Computed values

- MgZrN2 (space group R-3m), for T = 600 K: r2SCAN meta-GGA median free path (heat carriers) 12 nm, median speed (heat carriers) 4.7 km/s, median lifetime (heat carriers) 2.3 ps
- Cu2RhF6 (space group Pnnm), for T = 300 K: r2SCAN meta-GGA median free path (heat carriers) 13 nm, median speed (heat carriers) 1.9 km/s, median lifetime (heat carriers) 5.4 ps
- AgCuIn2Se4 (space group I-4), for T = 300 K: r2SCAN+rVV10 median free path (heat carriers) 51 nm, median speed (heat carriers) 1.7 km/s, median lifetime (heat carriers) 32 ps
- MgMn2GaO6 (space group P1), for T = 600 K: r2SCAN+U median free path (heat carriers) 19 nm, median speed (heat carriers) 4.1 km/s, median lifetime (heat carriers) 3.8 ps
- Sc4C3 (space group I-43d), for T = 600 K: r2SCAN meta-GGA median free path (heat carriers) 8.5 nm, median speed (heat carriers) 3.7 km/s, median lifetime (heat carriers) 1.9 ps
- SrP (space group P-62m), for T = 600 K: r2SCAN+rVV10 median free path (heat carriers) 19 nm, median speed (heat carriers) 2.7 km/s, median lifetime (heat carriers) 6.3 ps
- Sc3ZrO6 (space group P21/m), at 600 K: r2SCAN meta-GGA median free path (heat carriers) 8.2 nm, median speed (heat carriers) 3.8 km/s, median lifetime (heat carriers) 2.4 ps
- diopside (CaMgSi2O6), for T = 600 K: r2SCAN meta-GGA median free path (heat carriers) 7.0 nm, median speed (heat carriers) 3.9 km/s, median lifetime (heat carriers) 1.9 ps
- MnGaAlSe4 (space group I-4), for T = 300 K: r2SCAN+rVV10 median free path (heat carriers) 83 nm, median speed (heat carriers) 2.0 km/s, median lifetime (heat carriers) 35 ps
- SrGeTeO6 (space group P312), for T = 600 K: r2SCAN meta-GGA median free path (heat carriers) 15 nm, median speed (heat carriers) 3.1 km/s, median lifetime (heat carriers) 5.4 ps
- CuGa3P2Se2 (space group P-4m2), for T = 300 K: r2SCAN meta-GGA median free path (heat carriers) 170 nm, median speed (heat carriers) 2.5 km/s, median lifetime (heat carriers) 49 ps
- Zn2SiTe4 (space group I-42m), for T = 600 K: r2SCAN+rVV10 median free path (heat carriers) 49 nm, median speed (heat carriers) 1.9 km/s, median lifetime (heat carriers) 25 ps
- Ta3N5 (space group Cmcm), at 300 K: r2SCAN meta-GGA median free path (heat carriers) 77 nm, median speed (heat carriers) 3.0 km/s, median lifetime (heat carriers) 26 ps
- wurtz-kesterite Li2CoSnS4, for T = 300 K: r2SCAN meta-GGA median free path (heat carriers) 100 nm, median speed (heat carriers) 2.2 km/s, median lifetime (heat carriers) 41 ps
- NaBeSb (space group P63/mmc), for T = 600 K: r2SCAN meta-GGA median free path (heat carriers) 13 nm, median speed (heat carriers) 2.6 km/s, median lifetime (heat carriers) 4.6 ps
- Ba2Ca(BO3)2 (space group C2/m), for T = 600 K: r2SCAN meta-GGA median free path (heat carriers) 5.8 nm, median speed (heat carriers) 2.5 km/s, median lifetime (heat carriers) 2.1 ps
- SrTi(BO3)2 (space group R-3), for T = 600 K: r2SCAN meta-GGA median free path (heat carriers) 7.2 nm, median speed (heat carriers) 3.2 km/s, median lifetime (heat carriers) 2.2 ps
- CaYO(BO3) (space group Pnma), for T = 600 K: r2SCAN meta-GGA median free path (heat carriers) 9.0 nm, median speed (heat carriers) 3.1 km/s, median lifetime (heat carriers) 2.4 ps
- Ba2GeAs2 (space group P21/c), at 600 K: r2SCAN+rVV10 median free path (heat carriers) 15 nm, median speed (heat carriers) 2.0 km/s, median lifetime (heat carriers) 6.6 ps
- Ca6Al7O16 (space group I-43d), for T = 300 K: r2SCAN meta-GGA median free path (heat carriers) 82 nm, median speed (heat carriers) 4.3 km/s, median lifetime (heat carriers) 12 ps
- Ca2HoTaO6 (space group P21/c), at 300 K: r2SCAN meta-GGA median free path (heat carriers) 23 nm, median speed (heat carriers) 2.9 km/s, median lifetime (heat carriers) 7.1 ps
- CuMgRhO4 (space group Imma), for T = 300 K: r2SCAN meta-GGA median free path (heat carriers) 130 nm, median speed (heat carriers) 3.6 km/s, median lifetime (heat carriers) 33 ps
- BaYbSi4N7 (space group P63mc), at 300 K: r2SCAN meta-GGA median free path (heat carriers) 160 nm, median speed (heat carriers) 3.9 km/s, median lifetime (heat carriers) 31 ps
- BaLa2Ta2N6 (space group I4/mmm), at 300 K: r2SCAN meta-GGA median free path (heat carriers) 14 nm, median speed (heat carriers) 2.8 km/s, median lifetime (heat carriers) 6.9 ps